Calculated properties

Al₃Sc (Pm-3m), random distribution of W on the Al sublattice, 4% of Al sites, equivalent to 2.9 per 100 total lattice sites | GGA-PBEsol | typical distance from W to the nearest W: 5.10 Å | typical distance from W to the nearest Sc: 2.88 Å | typical distance from W to the nearest Al: 2.77 Å | typical distance from Sc to the nearest Sc: 4.05 Å | typical distance from Sc to the nearest Al: 2.86 Å | typical distance from Al to the nearest Al: 2.86 Å